Computed values

TaVGe (tantalum vanadium germanide) [P4/nmm, No. 129], neutral antisite Ge on the vanadium sublattice, supercell size: 24 atoms, reference: pure elements by PET-OMat-S (machine-learned potential) -> E_f 1.55 eV
CdCN2 [R-3m], (11-20) surface, 12.3 Å film by r2SCAN+D3(BJ) -> surface energy γ 0.71 J m⁻²
half-Heusler TiNiGe(110), 7.9 Å thick film by HSE -> calculated smallest direct gap 0.497 eV
Sr4Ga3Ge [Pmm2], La substituting for Sr (next to 5 Ga and 2 Ge), 1 in 16 by HSE -> ΔE_sub -0.47 eV
Ta3NbW5 intermetallic [Imm2, No. 44] by r²SCAN -> average volume per atom 16.7 Å³/atom
LiScIrSb (lithium scandium iridium antimonide) [F-43m, No. 216] by PET-OMAD-S (machine-learned potential) -> average volume per atom 16.2 Å³/atom
Ti12InSn3 intermetallic [Pmmm, No. 47], neutral Ti-site vacancy (site 4 of 5), 32-atom supercell by SCAN+rVV10 -> DOS within ~0.4 eV of EF 1.386 states/eV per atom
Sn3Ge8Si3 [P1], In substituting for Si (next to 4 Ge), 1 in 6 by HSE -> DOS within ~0.4 eV of EF 0.099 states/eV per atom
Fe2SN3 [Pm, No. 6] by MACE-MPA-0 (machine-learned potential) (remark: doubtful: it relaxed to a cell whose proportions differ from the given one's by over 8%) -> Hill-averaged shear modulus GH 54.73 GPa, E_Hill 136.8 GPa, maximum phonon frequency at Γ (simulation cell) 898.8 1/cm, ΔE_mix vs. Pnnm FeN2 and Pnnm FeS2 302.2 meV/atom, polycrystalline Poisson's ratio ν (Hill average) 0.250, polycrystalline P-wave velocity 5.474 km s⁻¹
Au2Cu13 intermetallic [P-1, No. 2] by GGA-PBEsol -> DOS within ~0.4 eV of EF 0.296 states/eV per atom
Bi2Ge3O9 [P6_3/m, No. 176], Re at the Bi position, 1-in-4 replacement by r2SCAN+rVV10 -> net magnetic moment of the simulation cell (spin only) 2 μ_B, maximum spin magnetic moment on a single atom 1.171 μ_B
BaAu2GaAl intermetallic [I-4m2, No. 119], (100) slab, 4.5 Å thick film by SG4 (remark: doubtful: it includes the strain energy of another functional's geometry) -> surface energy γ 0.95 J m⁻²
Ca3NiGa3 intermetallic [P-1, No. 2], Na at the Ca position (next to 6 Ga and 2 Ni), 1-in-12 replacement by HSE -> DOS within ~0.4 eV of EF 0.455 states/eV per atom
Cd2HgTe3 (cadmium mercury telluride), (100) film, approximately 14 Å in thickness, {11-20}-oriented with respect to the parent hexagonal axes by HLE16 -> calculated smallest direct gap 1.626 eV
CaPd7 intermetallic [Fm-3m, No. 225], neutral Pd-site vacancy (next to 2 Ca and 10 Pd), 32-atom simulation cell, Pd-rich chemical potentials by r²SCAN (remark: doubtful) -> E_f 1.01 eV
ScPd3Au3 intermetallic [R-3, No. 148], (10-11) slab, 11.8 Å thick film by r²SCAN -> WF 4.67 eV
NdScGe (neodymium scandium germanide) [I4/mmm, No. 139] by GGA-PBEsol (remark: doubtful: the average over energy may be far from the value at the Fermi level itself, and can even change the other way) -> DOS within ~0.2 eV of EF 2.400 states/eV per atom
TaPt intermetallic [Cmcm, No. 63], (110) slab, 8.1 Å thick film by N12 -> DOS within ~0.2 eV of EF 0.727 states/eV per atom
Cu2InSn intermetallic [Pmmn, No. 59], (100) slab, 6.1 Å thick film by r²SCAN -> mean distance to the closest neighbouring atom 2.558 Å, vertical distance between the film's topmost and bottommost nuclei 3.933 Å, separation of the closest pair of atoms 2.490 Å
kesterite Cu2ZnGeS4 [I-4], Ni substituting for Ge, 1 in 5 by r²SCAN -> cell parameter a 5.296 Å, length of lattice vector c 10.49 Å, average distance from the dopant site to its 4 nearest neighbors 2.215 Å, ΔV_atom/V_atom -0.744 %
Ta3Ru3GeSi2 [P-62m] by GGA-PBEsol -> average volume per atom 14.7 Å³/atom
RhCu3Al6 [P3m1], In substituting for Al (site 1 of 6), 1 in 18 by r²SCAN -> ΔE_sub 0.60 eV
RhCoCuAl3 intermetallic [Amm2, No. 38], (010) slab, 4.1 Å thick film by HSE -> DOS within ~0.2 eV of EF 0.432 states/eV per atom
SrAu3Sn3 intermetallic [Pmmn, No. 59], (010) slab, 11.2 Å thick film by SOGGA -> WF 3.94 eV
YTaN2O [Pmc2_1, No. 26] by rMGGAC -> mh* (harmonic average over directions) 0.927 m_e
MnCo2Al [Fm-3m] by PBEsol+DMFT -> maximum PM-phase persistent d-shell moment 3.186 μ_B, instantaneous d-shell moment (maximum over sites) 3.419 μ_B
Y2Pd2In intermetallic [P4/mbm, No. 127], Li at the Pd position, 1-in-12 replacement by HSE12 -> DOS within ~0.4 eV of EF 0.391 states/eV per atom
ytterbium nickel borocarbide(100) [I4/mmm, No. 139], 3.5 Å thick film by MS0 (remark: doubtful: it includes the strain energy of another functional's geometry) -> surface energy γ 2.04 J m⁻²
Ag2GeSTe2 [Cmc21] by PET-OMAD-S (machine-learned potential) (remark: without LO-TO splitting) -> highest-frequency Γ mode without LO–TO splitting 323 1/cm
cobaltite (cobalt arsenide sulfide), (010) slab, 5.5 Å thick film by LDA (remark: doubtful: it includes the strain energy of another functional's geometry) -> surface energy γ 1.53 J m⁻²
Cs2IrOCl5 [Cmcm], neutral Cl interstitial, 36-atom cell by GGA-PBEsol -> net magnetic moment of the simulation cell (spin only) 7 μ_B, maximum spin magnetic moment on a single atom 0.783 μ_B
NbW3Mo8 intermetallic [Cmmm, No. 65] by HSE -> calculated E_gap 0.00 eV